r²SCAN ΔSCF predicts that an O atom (neighbours Zn at 1.95 Å (which has 4 O), Ga at 1.96 Å (5 O), Zn at 2.05 Å (5 O), In at 2.13 Å (5 O); 2.54 Å from the defect) at interstitial H (charge -1; as H on metal; nearest metals Zn at 1.7 Å, In at 1.8 Å, Ga at 2.9 Å, Zn at 3.0 Å and In at 3.2 Å) in glassy InGaZnO4 (remark: not checked against measurements; a learned potential made the glass; usually not the lowest form at this charge; includes a lasting rearrangement of the glass; without the cell's charged background, about 0.2 eV higher per unit of positive charge) has an O 1s chemical shift in binding energy, referenced to the average of all O sites in the defect-free film of -0.58 eV.